DFT results

* atomic C adsorbed on Ir(100): rev-vdW-DF2 net Bader charge of the adsorbate -0.57 e, work function change upon adsorption at one adsorbate per 1.19 nm² 0.02 eV, largest harmonic frequency of the adsorbed species 477 1/cm
* 3C-SiC (space group F-43m) doped with 3.0×10²¹ cm⁻³ S occupying 6.25% of the Si sites, periodic array of neutral dopants, at the undoped r2SCAN lattice, site symmetry 3m, no spin-orbit coupling: TASK on r2SCAN geometries (remark: not checked against measurements; another form is close in energy, and other methods may prefer it; one dopant per cell can't show mixed charge states) host-band free-carrier density normalised to the dopant density 0.00
* reaction Al(N(CH3)2)(C2H5)* → Al(N(CH3)2)* + C2H5* on Al-terminated D023-ZrAl3(110): rev-vdW-DF2 (remark: this method puts whole depositions too far uphill) reaction energy with each species adsorbed separately 0.62 eV
* amorphous In-Zn oxide (In:Zn = 1:5), In atom (bonded to 5 O and 1 H; to 5 O without the defect; 1.88 Å from the defect) at interstitial H (charge -1; as H on metal; nearest metals Zn at 1.6 Å, In at 1.9 Å, Zn at 2.2 Å, Zn at 3.1 Å and In at 3.2 Å): LAK on r2SCAN geometries (remark: such values missed their lab check, which had only other elements; a learned potential made the glass; usually not the lowest form at this charge; includes a lasting rearrangement of the glass) QCC C_Q for In-115 153 MHz